First-principles data

r2SCAN with spin–orbit coupling gives SbP₂O₇ in Pna2₁ a magnitude of the valence-band spin splitting of 0.00 meV and a conduction-electron spin splitting of 0.00 meV. r²SCAN gives 193Ir Mössbauer spectroscopy of Sc₃Ir₂Pd in P4/mmm an iridium isomer shift referenced to metallic iridium of 1.33 mm/s. r2SCAN+rVV10 predicts that Sr₃Ca₃TiS₈ in R-3m has a bulk modulus divided by modulus of rigidity of 1.55, a longitudinal sound velocity of 5.82 km s⁻¹, a speed of sound (transverse waves) of 3.43 km s⁻¹, an average sound velocity of 3.80 km s⁻¹, a T_D of 385 K and a theoretical minimum κ_L of 0.82 W m-1 K-1. r²SCAN predicts that Gd₃ReO₈ in P2₁/c has a mean atoms-in-molecules (AIM) charge on Gd of 2.19 e, a mean atoms-in-molecules (AIM) charge on Re of 3.11 e and a mean atoms-in-molecules (AIM) charge on O of -1.21 e. r²SCAN gives La₃Pd₄Ga₇ in C2/m an imaginary part of the interband dielectric function at 3 eV of 10 and an imaginary part of the interband dielectric function at 5 eV of 7.6. r2SCAN+rVV10 predicts that CsK2LaCl6 in R3 has a Cs 5p electron count per atom (filled states) of 6.0, a VBM-referenced center of mass of the occupied Cs 5p partial DOS of -5.66 eV, a K 3p electron count per atom (filled states) of 6.0, a VBM-referenced center of mass of the occupied K 3p partial DOS of -10.80 eV, a La 5d electron count per atom (filled states) of 1.5 and a La 4f electron count per atom (filled states) of 0.2. r²SCAN gives Ta₄Ir₅ in I4/mmm a D(E_F) of 0.61 per eV per atom. r2SCAN shifted to the HSE06 gap with spin–orbit coupling predicts that Na₃AcBi₂Se₆ in C2/m has a theoretical absorption edge offset above E_g of 0.18 eV, an optical absorption edge at 10 μm⁻¹ (direct transitions only) of 2.24 eV, an α_direct at λ = 589 nm of 0.00 per μm and an ideal solar cell efficiency η (thickness L = 0.5 μm, direct absorption) of 18.0 %. r2SCAN+rVV10 predicts that Cs2MgSn3Se8 in P212121 has a Cs 5p electron count per atom (filled states) of 6.0, a VBM-referenced center of mass of the occupied Cs 5p partial DOS of -7.65 eV, a Sn 5s electron count per atom (filled states) of 1.3, a VBM-referenced center of mass of the occupied Sn 5s partial DOS of -7.49 eV, a Sn 5p electron count per atom (filled states) of 2.1 and a Se 4p electron count per atom (filled states) of 4.7. r2SCAN+U predicts that CoCrRuO6 in P42nm has a ρλ along the worst axis of 305 ×10⁻¹⁶ Ω m² and a current spin polarization of 75 %. r²SCAN gives 193Ir Mössbauer spectroscopy of Cr₂IrB₂ in Immm an iridium isomer shift referenced to metallic iridium of 1.10 mm/s. r²SCAN predicts that Sr₂PtSi₂ in C2/m (remark: metallic, and in good metals electrons carry most of the heat) has a bulk modulus divided by modulus of rigidity of 2.19, a longitudinal sound velocity of 3.99 km s⁻¹, a speed of sound (transverse waves) of 2.13 km s⁻¹, an average sound velocity of 2.37 km s⁻¹, a T_D of 244 K and a theoretical minimum κ_L of 0.54 W m-1 K-1. r²SCAN predicts that Sc₂ZrIn₃ in P4/mmm has an imaginary part of the interband dielectric function at 3 eV of 15 and an imaginary part of the interband dielectric function at 5 eV of 11. r²SCAN gives ordered LaPt₂Sn₀.₅Ge₁.₅ in P-4m2 a Ge 4p electron count per atom (filled states) of 2.8 and a centre of gravity of the occupied Ge 4p states with respect to the Fermi energy of -3.78 eV. r²SCAN predicts that V3Au2 in I4/mmm (remark: metallic, and in good metals electrons carry most of the heat) has a bulk modulus divided by modulus of rigidity of 2.84, a longitudinal sound velocity of 4.23 km s⁻¹, a speed of sound (transverse waves) of 2.07 km s⁻¹, an average sound velocity of 2.33 km s⁻¹, a T_D of 280 K and a theoretical minimum κ_L of 0.76 W m-1 K-1. r2SCAN+rVV10 gives wurtzite MgTe in P63mc a ΔE(VB1–VB2) of 0.00 eV.